4H-SiC (space group P63mc), C on Si's site next to a vacancy of Si, 4H polytype, charge -1, spin 3/2, on the hexagonal site of Si and the quasi-cubic site of Si, about Cs symmetry, nucleus: C with 3 Si at 1.83 Å, 3.63 Å from the atom with the most spin | hybrid DFT (HSE06) | A(¹³C) principal value (smallest in magnitude): 31.0 MHz | ¹³C hyperfine tensor eigenvalue with the second-largest absolute value: 31.1 MHz | A(¹³C) principal value (largest in magnitude): 77.9 MHz | part of the ¹³C hyperfine constant a<sub>iso</sub> due to core-electron spin polarization: -17.6 MHz
cubic diamond (C), Cu on a lattice site (CuC), charge +1, spin 1, about C3v symmetry, nucleus: C with 4 C at 1.52 to 1.55 Å and 1 Cu at 2.48 Å, 2.48 Å from the atom with the most spin, mean of 3 alike | hybrid DFT (HSE06) | A(¹³C) principal value (smallest in magnitude): -5.38 MHz | ¹³C hyperfine tensor eigenvalue with the second-largest absolute value: -7.68 MHz | A(¹³C) principal value (largest in magnitude): -8.31 MHz | part of the ¹³C hyperfine constant a<sub>iso</sub> due to core-electron spin polarization: 0.33 MHz